Calculated properties

formula	space group	functional	U–S nearest-neighbor distance [angstrom]	Pb–S nearest-neighbor distance [angstrom]	K–S nearest-neighbor distance [angstrom]
K2PbUS4	P2/m	r2SCAN+rVV10	2.67	2.95	3.10